DFT results

With HSE12s, we obtain for a sheet of MnS6F2 [C2/m] (1 layer) (remark: not the ground state) a calculated energy band gap of 2.94 eV.
Calculations on the (110) surface of MgZrZn2 [P4/mmm] (10.9 Å film) with hybrid DFT (HSE06) yield a calculated energy band gap of 0.00 eV.
With HLE17, we obtain for Sn4Sb2Te5Se3 [P1, No. 1] a calculated energy band gap of 0.00 eV.
With MS1, we obtain for ZrPdIn2 [Cmcm, No. 63] a calculated energy band gap of 0.00 eV.